{"formula": "GeTe", "sg": "R-3m", "xc": "r2SCAN+rVV10", "exfoliation energy (E_exf) [meV Å⁻²]": 30.5, "E_exf [meV/atom]": 211, "work function difference ΔΦ between the two faces of the monolayer [eV]": 0.06}
{"formula": "Rh2SeSCl2", "sg": "Cm", "xc": "r2SCAN+rVV10", "exfoliation energy (E_exf) [meV Å⁻²]": 18.7, "E_exf [meV/atom]": 68, "exfoliation energy for a more favorable stacking order [meV Å⁻²]": 19.0, "work function difference ΔΦ between the two faces of the monolayer [eV]": 0.47, "layer thickness d (between outermost atomic centres) [Å]": 2.80}
{"formula": "Li2SeBr6", "sg": "P-31m", "xc": "r2SCAN+rVV10", "exfoliation energy (E_exf) [meV Å⁻²]": 11.7, "E_exf [meV/atom]": 49, "exfoliation energy for a more favorable stacking order [meV Å⁻²]": 12.8, "ionisation energy of the monolayer [eV]": 7.54}
{"formula": "TaSe2", "sg": "P63/mmc", "xc": "r2SCAN+rVV10", "exfoliation energy (E_exf) [meV Å⁻²]": 21.8, "E_exf [meV/atom]": 75, "ionisation energy of the monolayer [eV]": 5.68}
{"formula": "Ba2RhGa", "sg": "R3m", "xc": "r2SCAN+rVV10", "exfoliation energy (E_exf) [meV Å⁻²]": 35.8, "E_exf [meV/atom]": 149, "N(EF) of the monolayer [per eV per atom]": 1.01, "monolayer work function [eV]": 2.67, "layer thickness d (between outermost atomic centres) [Å]": 4.20}
{"formula": "Li2WBr6", "sg": "R-3", "xc": "r2SCAN+U+rVV10", "exfoliation energy (E_exf) [meV Å⁻²]": 12.8, "E_exf [meV/atom]": 54, "ionisation energy of the monolayer [eV]": 6.92}
{"formula": "ScInSnF6", "sg": "P3m1", "xc": "r2SCAN+rVV10", "exfoliation energy (E_exf) [meV Å⁻²]": 17.2, "E_exf [meV/atom]": 59, "E_exf (unrelaxed layer) [meV Å⁻²]": 22.9, "work function difference ΔΦ between the two faces of the monolayer [eV]": 1.11}
{"formula": "C5H3CuIN3S", "sg": "P2_1/c", "xc": "r2SCAN+rVV10", "exfoliation energy (E_exf) [meV Å⁻²]": 18.0, "E_exf [meV/atom]": 27, "ionisation energy of the monolayer [eV]": 4.84, "E_vac − E_CBM (monolayer) [eV]": 3.38}